Compound	Symmetry	System	Theory	Computed bandgap energy [eV]
NbMo₂ intermetallic	P-3m1, no. 164	(10-10) face, slab thickness = 3.9 Å	DFT-LDA	0.00